DFT results

Co3 Cu1 Mg2 O8 in R3m by r2SCAN+U and HSE06 => highest thickness-shear piezoelectric coupling K² 0.3 %, max. e31,f (clamped film) 0.18 C/m², energy-harvesting figure of merit FOM_max 0.27 GPa
Ge5 Te6 in R-3m by PBEsol + SOC => Drude plasma energy 3.6 eV, rms Fermi velocity 0.49 ×10⁶ m/s, Allen–Dynes logarithmically averaged phonon energy 8.6 meV, Allen–Dynes root-mean-square phonon frequency ω2 11 meV, λ⟨(ħω)²⟩ 80 meV², phonon energy at which the cumulative electron-phonon coupling λ(ω) reaches half its total 9.1 meV
Al1 Cr1 O3 in R-3, at 600 K by r2SCAN+U => cubic anharmonic force as a percentage of the harmonic force at classical thermal displacements 16, percent of heat-carrying phonon scattering due to four-phonon processes 5, off-diagonal contribution to lattice thermal conductivity in percent 5
LaCO in C2/m, electrons by r2SCAN + SOC => thermoelectric power at 900 K and a carrier density of 1e+18 cm⁻³ -769 μV/K, thermoelectric power at 900 K and a carrier density of 1e+19 cm⁻³ -570 μV/K, thermoelectric power at 900 K and a carrier density of 1e+20 cm⁻³ -372 μV/K, thermoelectric power at 900 K and a carrier density of 1e+21 cm⁻³ -179 μV/K